DFT results

r2SCAN+rVV10 run on polar orthorhombic (Pca21) Hf₀.₅Zr₀.₅O₂ with Sc on 6.25% of the cation sites and P on 6.25% of the cation sites, stress-free, one quasi-random Hf14Zr14Sc2P2O64 cell finished: ECN(P) = 4.2, mean bond length around P = 1.609 Å, ECN(O) = 3.0, mean bond length around O = 2.055 Å